Computed values

La₈Pt₃Te₅ (R3̄m, no. 166) by r²SCAN -> avg. imaginary dielectric constant from band-to-band transitions (800–2500 nm) 22.8, average C_abs/V of a small sphere in water (λ = 700–1350 nm) 17.0 μm² per μm³, average C_abs/V of a small sphere in water (λ = 400–700 nm) 10.2 μm² per μm³